| Compound | Case | Theory | Remark | Result |
|---|---|---|---|---|
| interstitial O in amorphous In-Ga-Zn oxide (In:Ga:Zn = 2:1:2) | at a site where it rests at charge 0 as a peroxide ion, with O bonded to Zn at 1.95 Å, In at 2.14 Å, and O bonded to In at 2.17 Å, In at 2.34 Å, Fermi level at the conduction band minimum, against ½O2 | hybrid DFT (HSE06) | a learned potential made the glass; not checked against measurements, and a related check on crystals missed; one site in one model | formation energy (charge -2) -0.37 eV |
| atomic H adsorbed on Al-terminated RuAl(100) precovered with 16.7 H per nm² | 1.07 nm² cell | RPBE//rev-vdW-DF2 | the same calculation in rev-vdW-DF2 missed its lab check on clean surfaces; the layer rearranges into a higher form than its reference, and a lower one may exist | formation energy (against H2(g)) -0.15 eV; change in adsorption energy from the clean surface (positive if weaker) 0.02 eV |
| cyclo[C(CHCH2)CHCHCHCH] adsorbed on Ni/Si-terminated NiSi(010) (axes b < a < c) | - | optB88-vdW//rev-vdW-DF2 | the same calculation in rev-vdW-DF2 missed its lab check | formation energy (against CH4(g) and H2(g)) 5.65 eV |
| atomic H adsorbed on Si-terminated IrSi(011) (axes b < a < c) precovered with 7.6 Si per nm² | 1.57 nm² cell | optB88-vdW//rev-vdW-DF2 | the same calculation in rev-vdW-DF2 missed its lab check on clean surfaces | formation energy (against H2(g)) -0.53 eV; change in adsorption energy from the clean surface (positive if weaker) -0.25 eV |
| an O vacancy near the interface of HfSiO4 on Si(001) | 4.4 Å into the amorphous HfSiO4 from interface 2, the lower (001) face of Si against HfSiO4, at a site bonded to 1 Hf + 2 Si, Fermi level at the VBM of Si, against O2 molecules | hybrid DFT (HSE06) | one site in one model; includes a wider rearrangement of the stack; not converged with the cell's size; not checked against measurements | formation energy (charge 0) 5.05 eV |
| extra H₂O molecule, whole or dissociated into two OH groups, in amorphous Ga-Zn oxide (Ga:Zn = 1:2) | mean of near-void sites, EF at the CBM, against H₂O vapour | DD-PBE0 | a learned potential made the glass; not checked against measurements, and a related check on crystals missed; without dispersion | formation energy (charge 0, as two hydroxyls) -1.17 eV; formation energy (charge 0, as a whole molecule) -0.71 eV |
| interstitial O near the a-HfO2/a-Al2O3 interface | 3.2 Å into the amorphous HfO2 from interface 2, bonded to 1 Al + 1 Hf + 1 O at charge +2, bonded to 1 Al + 2 Hf at charge -2, Fermi level at the VBM of amorphous HfO2, against O2 molecules | DFT (r2SCAN) | one site in one model; its depth differs with its charge; not checked against measurements | formation energy (charge -2) 2.70 eV |
| O_i in a-In-Ga-O (In:Ga = 1:1) | where, in charge state 0, a peroxide bond joins an O lying 2.00 Å from Ga and 2.16 Å from In to an O lying 2.22, 2.34 and 2.53 Å from three In atoms, EF at the conduction band bottom, referenced to half the energy of O2 | DFT (r2SCAN) | a learned potential made the glass; not checked against measurements, and a related check on crystals missed; one site in one model; includes a lasting rearrangement of the glass | formation energy (charge -2) -1.27 eV |
| CH2CCH(CH2)O_ads on iridium (100) | - | RPBE//rev-vdW-DF2 | the same calculation in rev-vdW-DF2 missed its lab check | formation energy (against CH4(g), H2O(g) and H2(g)) 5.10 eV |
| H at an interstitial site near the interface between (001)-oriented silicon and its SiO2 overlayer in model 2 | depth 7.0 Å into Si measured from interface 2, 2 Si neighbours bonded at charge +1, 1 Si at charge -1, Fermi energy at the Si VBM, H2-molecule reference | HISS | one site in one model; not checked against measurements | formation energy (charge +1) 0.66 eV; formation energy (charge 0) 1.77 eV |
| SiH3SiHSiH3 adsorbed on the Si-terminated TaSi2(10-12) surface pre-covered by 15.7 F nm⁻² | surface cell area 1.53 nm² | RPBE//rev-vdW-DF2 | the same calculation in rev-vdW-DF2 missed its lab check on clean surfaces; the surface itself rearranges; the layer rearranges into a lower form than its reference; the search may have missed a lower arrangement of the layer; may include a further rebuilding of the surface | formation energy (against SiH4(g) and H2(g)) 0.86 eV |
| O at an interstitial site in amorphous In-Ga-Zn oxide (In:Ga:Zn = 10:1:1 at. ratio) | at a site where it rests at charge 0 as a peroxide ion, with O bonded to Ga at 1.86 Å, In at 2.40 Å, and O bonded to Zn at 2.19 Å, In at 2.20 Å, In at 2.22 Å, Fermi level at the conduction band minimum, against ½O2 | hybrid DFT (HSE06) | a learned potential made the glass; not checked against measurements, and a related check on crystals missed; one site in one model; a lower form exists | formation energy (charge -2) -0.82 eV |
| CH3CHOH on ruthenium(0001) with a Me-amd precoverage of 3.1 per nm² | 1.59 nm² cell, Me-amd: N,N'-dimethylacetamidinate | RPBE//rev-vdW-DF2 | the same calculation in rev-vdW-DF2 missed its lab check on clean surfaces | formation energy (against CH4(g), H2O(g) and H2(g)) 4.20 eV |
| C on Si's site near the interface of nitrided SiO2 on the polar faces of 4H-SiC | 1.9 Å into the amorphous SiO2 from interface 2, the C face, (000-1), of 4H-SiC against nitrided SiO2, at a site bonded to 4 O, Fermi level at the VBM of 4H-SiC, against graphite and Si | HISS | one site in one model; not checked against measurements | formation energy (charge +2) 5.36 eV; formation energy (charge +1) 5.71 eV; formation energy (charge 0) 6.73 eV |
| BH2 adsorbed on Mo(321) precovered with 16.2 B per nm² | 1.11 nm² cell | RPBE//rev-vdW-DF2 | the same calculation in rev-vdW-DF2 missed its lab check on clean surfaces; the search may have missed a lower arrangement of the layer | formation energy (against BH3(g) and H2(g)) -1.72 eV; change in adsorption energy from the clean surface (positive if weaker) 0.58 eV |
| AlH(CH3)/Al3Sc(111) adsorption system (Al/Sc-terminated, precovered with 10.3 Sc atoms nm⁻²) | surface cell area 1.16 nm² | rev-vdW-DF2 | this method missed its lab check on clean surfaces; an adsorbed state may be short-lived | formation energy (against Al(s) and CH4(g)) -0.72 eV |
| interstitial F near the interface of amorphous Al2O3 on amorphous InGaZnO4 | 0.2 Å into the amorphous Al2O3 from interface 1, bonded to 2 Al at charge +1, bonded to 3 Al at charge -1, Fermi level at the VBM of amorphous InGaZnO4, against F2 molecules | DFT (r2SCAN) | one site in one model; not checked against measurements | formation energy (charge -1) -1.26 eV |
| Hf(HN(CH3)2)(N(CH3)2)3N adsorbed on Hf/N-terminated HfN(100) | - | optB88-vdW//rev-vdW-DF2 | the same calculation in rev-vdW-DF2 missed its lab check | formation energy (against Hf(s), CH4(g), NH3(g) and H2(g)) 0.53 eV |
| IrCl on Al/Ir-terminated IrAl(110) in the presence of preadsorbed Al(CH3) (6.8 × 10¹⁴ cm⁻²) | surface cell area 1.02 nm² | RPBE//rev-vdW-DF2 | the same calculation in rev-vdW-DF2 missed its lab check on clean surfaces | formation energy (against Ir(s), HCl(g) and H2(g)) -1.09 eV; change in adsorption energy from the clean surface (positive if weaker) -1.30 eV |
| extra H₂O molecule, whole or dissociated into two OH groups, in amorphous In-Ga oxide (In:Ga = 1:5) | mean of near-void sites, EF at the CBM, against H₂O vapour | DD-PBE0 | a learned potential made the glass; not checked against measurements, and a related check on crystals missed; without dispersion | formation energy (charge 0, as two hydroxyls) -0.73 eV; formation energy (charge 0, as a whole molecule) -0.35 eV |
| SiH3SiH2 adsorbed on the Si-terminated NiSi2(111) surface pre-covered by 8.7 Cl nm⁻² | surface cell area 1.15 nm² | r2SCAN+rVV10//rev-vdW-DF2 | the same calculation in rev-vdW-DF2 missed its lab check on clean surfaces; the surface itself rearranges; the layer rearranges into a higher form than its reference, and a lower one may exist | formation energy (against SiH4(g) and H2(g)) 0.67 eV; change in adsorption energy from the clean surface (positive if weaker) 1.47 eV |
| SiH3SiH2 adsorbed on Si-terminated CoSi2(111) precovered with 2.7 (Cp) per nm² | 1.49 nm² cell | r2SCAN+rVV10//rev-vdW-DF2 | the same calculation in rev-vdW-DF2 missed its lab check on clean surfaces; the layer rearranges into a higher form than its reference, and a lower one may exist; the search may have missed a lower arrangement of the layer | formation energy (against SiH4(g) and H2(g)) -0.27 eV |
| interstitial F in amorphous Ga-Zn oxide (Ga:Zn = 2:1) | at a site where it rests at charge -1 as a fluoride ion, with F bonded to Zn at 2.01 Å, Ga at 2.07 Å, Zn at 2.20 Å, Fermi level at the conduction band minimum, against ½F2 | DFT (r2SCAN) | a learned potential made the glass; not checked against measurements; one site in one model; includes a lasting rearrangement of the glass | formation energy (charge -1) -3.49 eV |
| interstitial O near the a-HfO2/a-InGa3Zn2O8 interface | 0.1 Å into the amorphous HfO2 from interface 2, bonded to 1 In + 2 O at charge +2, bonded to 2 Ga + 1 In + 1 Zn at charge -2, Fermi level at the VBM of amorphous InGa3Zn2O8, against O2 molecules | DFT (r2SCAN) | one site in one model; the defect moves or rebonds away from this site; its depth differs with its charge; not checked against measurements | formation energy (charge +1) 0.33 eV |
| O-vacancy defect near the HfO2(100) (orthorhombic)/SiO2 (amorphous) interface | 0.3 Å into the orthorhombic HfO2 from interface 2, at a site bonded to 2 Hf + 1 Si, Fermi level at the VBM of orthorhombic HfO2, against O2 molecules | HISS | one site in one model; the defect moves or rebonds away from this site; not converged with the cell's size; not checked against measurements | formation energy (charge +2) -2.98 eV |
| CH2C adsorbed on Rh(100) | - | rev-vdW-DF2 | this method missed its lab check | formation energy (against CH4(g) and H2(g)) 1.41 eV |
| H interstitial adjacent to the In-terminated InAs(001)/Al2O3 interface | 0.1 Å into the amorphous Al2O3 from interface 2, the lower cation-terminated (001) face of InAs against Al2O3, bonded to 1 O at charge +1, bonded to 1 O at charge -1, Fermi level at the VBM of InAs, against H2 molecules | hybrid DFT (HSE06) | one site in one model; includes a wider rearrangement of the stack; an unsure charge correction; not checked against measurements | formation energy (charge +1) -1.49 eV |
| Al(C2H5)I adsorbed on Al/Cu-terminated η2-CuAl(001) (axes b < c < a) | - | rev-vdW-DF2 | this method missed its lab check | formation energy (against Al(s), CH4(g), HI(g) and H2(g)) -0.86 eV |
| H_i near the interface of In0.5Ga0.5As grown pseudomorphically on InP(001) | 7.0 Å into the InP from interface 1, bonded to 1 P at charge +1, bonded to 1 In at charge -1, Fermi level at the VBM of In0.5Ga0.5As, against H2 molecules | DFT (r2SCAN) | one site in one model; not checked against measurements | formation energy (charge 0) 1.67 eV |
| Cl at an interstitial site in amorphous In-Ga-Zn oxide (In:Ga:Zn = 2:1:1 at. ratio) | at a site where it rests at charge -1 as a chloride ion, with Cl bonded to Zn at 2.42 Å, In at 2.55 Å, Zn at 2.69 Å, Fermi level at the conduction band minimum, against ½Cl2 | DD-PBE0 | a learned potential made the glass; not checked against measurements; one site in one model | formation energy (charge -1) -1.36 eV |
| cyclo-CH(SiH2)CHCHCHCH adsorbed on the Si/Ti-terminated Ti5Si3(0001) surface | - | rev-vdW-DF2 | this method missed its lab check; the program warned about an electronic state; some starts fell apart, so it may be short-lived | formation energy (against SiH4(g), CH4(g) and H2(g)) 3.34 eV |
| Me-amd adsorbed on Al/Cu-terminated θ-CuAl2(101) | Me-amd: N,N'-dimethylacetamidinate | optB88-vdW//rev-vdW-DF2 | the same calculation in rev-vdW-DF2 missed its lab check | formation energy (against CH4(g), NH3(g) and H2(g)) 2.67 eV |